Simulation summary

Nb7B6S (C2) (middle impurity pair) was studied in DFT (r2SCAN), where its length of lattice vector a equals 11.91 angstrom, its unit cell dimension b equals 8.792 angstrom, its c equals 7.410 angstrom and its d_min(S–S) equals 3.251 angstrom.
C15 ZrMo2 was studied in DFT (r2SCAN), where its length of lattice vector a equals 7.600 angstrom. Measurements on it find a = 7.6 Å (C15).
Hf6In5Sb (Cmmm) was studied in DFT (r2SCAN), where its length of lattice vector a equals 4.410 angstrom, its unit cell dimension b equals 13.32 angstrom and its c equals 8.766 angstrom.
Mn substituting for B in CuBS2 (I-42d) (1 in 8) was studied in DFT (r2SCAN), where its length of lattice vector a equals 5.010 angstrom, its c equals 9.328 angstrom, its avg. dopant–NN distance (4 neighbors) equals 2.273 angstrom and its relative variation of the volume per atom equals 4.089 %.
A Hg-on-In substitution (HgIn) in NaInSe2 (R-3m) (1 out of 7) was studied in DFT (r2SCAN), where its length of lattice vector a equals 4.002 angstrom, its c equals 20.85 angstrom, its avg. dopant–NN distance (6 neighbors) equals 2.835 angstrom and its relative variation of the volume per atom equals 0.317 %.
An Y-on-W substitution (YW) in wolframite NiWO4 (1 out of 4) was studied in DFT (r2SCAN) (remark: not the ground state), where its length of lattice vector a equals 4.554 angstrom, its unit cell dimension b equals 5.523 angstrom, its c equals 5.067 angstrom, its avg. dopant–NN distance (6 neighbors) equals 2.233 angstrom and its relative variation of the volume per atom equals 0.096 %.
Within DFT (r2SCAN), Ni substituting for Rh (4-fold site) in Mg2Rh5AlB2 (P4/mbm) (5% Ni) is found to have a length of lattice vector a of 9.295 angstrom, a c of 2.907 angstrom, an avg. dopant–NN distance (4 neighbors) of 2.171 angstrom and a relative variation of the volume per atom of -0.644 %.
Al substituting for Ge (site 2 of 3) in SnGe6Si (I-4) (1 in 24) was studied in DFT (r2SCAN), where its length of lattice vector a equals 5.747 angstrom, its c equals 11.56 angstrom, its avg. dopant–NN distance (4 neighbors) equals 2.507 angstrom and its relative variation of the volume per atom equals 0.359 %.
YRh3Cu2 (P6/mmm) was studied in DFT (r2SCAN), where its length of lattice vector a equals 5.214 angstrom and its c equals 4.029 angstrom.
Within DFT (r2SCAN), a Sb-on-Si substitution (SbSi) (site 1 of 2) in CuInSi2O6 (R3) (1 out of 8) is found to have a length of lattice vector a of 4.891 angstrom and a relative variation of the volume per atom of 5.018 %.
A Pb-on-Ga substitution (PbGa) (site 2 of 3) in Sr2PdZn3Ga4 (C222) (1 out of 12) was studied in DFT (PBEsol), where its length of lattice vector a equals 6.207 angstrom, its unit cell dimension b equals 6.212 angstrom, its c equals 10.45 angstrom, its avg. dopant–NN distance (4 neighbors) equals 2.772 angstrom and its relative variation of the volume per atom equals 2.075 %.
Within DFT (r2SCAN), an Al-on-Ga substitution (AlGa) in TiPt2Ga (Pmmn) (1 out of 8) is found to have a length of lattice vector a of 4.617 angstrom, a unit cell dimension b of 5.519 angstrom, a c of 4.713 angstrom, an avg. dopant–NN distance (12 neighbors) of 2.764 angstrom and a relative variation of the volume per atom of -0.013 %.
Within DFT (r2SCAN), an Au-on-Zn substitution (AuZn) (site 3 of 3) in Sr2Pd3CuZn4 (P-4m2) (25% Au substitution) is found to have a length of lattice vector a of 4.227 angstrom, a c of 11.09 angstrom, an avg. dopant–NN distance (5 neighbors) of 2.696 angstrom and a relative variation of the volume per atom of 1.875 %.
Within DFT (r2SCAN), S substituting for Te in BeTe (P42/mnm) (1 in 16) is found to have a length of lattice vector a of 6.820 angstrom, a c of 3.979 angstrom, an avg. dopant–NN distance (4 neighbors) of 2.182 angstrom and a relative variation of the volume per atom of -2.645 %.
An Os-on-Fe substitution (OsFe) in FePS (P2_1/c) (1 out of 12) was studied in DFT (r2SCAN), where its length of lattice vector a equals 5.524 angstrom, its unit cell dimension b equals 5.519 angstrom, its c equals 5.574 angstrom, its avg. dopant–NN distance (6 neighbors) equals 2.318 angstrom and its relative variation of the volume per atom equals 1.544 %.
Ta substituting for Nb (site 3 of 4) in Nb8RuAl3C4 (Imm2) (12.5% Ta) was studied in DFT (r2SCAN), where its length of lattice vector a equals 3.115 angstrom, its unit cell dimension b equals 27.60 angstrom, its c equals 5.357 angstrom, its avg. dopant–NN distance (3 neighbors) equals 2.180 angstrom and its relative variation of the volume per atom equals -0.243 %.
Ag3SiTe4 (Pmn2_1) was studied in DFT (PBEsol), where its length of lattice vector a equals 8.494 angstrom, its unit cell dimension b equals 7.574 angstrom and its c equals 7.288 angstrom.
Within hybrid DFT (HSE06), SrAg2GeS4 (I222) is found to have a length of lattice vector a of 6.802 angstrom, a unit cell dimension b of 6.983 angstrom and a c of 7.704 angstrom.
Sc3GaO6 (R-3) was studied in DFT (r2SCAN), where its length of lattice vector a equals 8.773 angstrom and its c equals 10.23 angstrom.
Within DFT (r2SCAN), Ba2PdSn6 (P-3m1) is found to have a length of lattice vector a of 7.046 angstrom, a c of 6.119 angstrom, a D_calc of 6.901 g cm⁻³, an average distance from each atom to its closest neighbor of 2.951 angstrom and a minimum interatomic distance of 2.759 angstrom.
Within DFT (PBEsol), a Cd-on-Ag substitution (CdAg) (site 1 of 2) in Ag2GeS3 (Cc) (1 out of 12) is found to have a length of lattice vector a of 6.700 angstrom, a unit cell dimension b of 12.02 angstrom, a c of 6.824 angstrom, an avg. dopant–NN distance (4 neighbors) of 2.531 angstrom and a relative variation of the volume per atom of 1.424 %.
Ta2VC2 (R-3m) was studied in DFT (r2SCAN), where its length of lattice vector a equals 3.083 angstrom, its c equals 21.64 angstrom, its D_calc equals 12.22 g cm⁻³, its average distance from each atom to its closest neighbor equals 2.141 angstrom and its minimum interatomic distance equals 2.140 angstrom. In experiments on it, a = 3.045, c = 21.81 Å (tetradymite type).
Within DFT (r2SCAN), NaLiBe2P2 (P-3m1) is found to have a length of lattice vector a of 3.650 angstrom and a c of 8.070 angstrom.
Within hybrid DFT (HSE06), a S-on-O substitution (SO) in NaPdO6I (P312) (5.56% S substitution) is found to have a length of lattice vector a of 5.145 angstrom, a c of 5.371 angstrom, an avg. dopant–NN distance (2 neighbors) of 2.291 angstrom and a relative variation of the volume per atom of 4.747 %.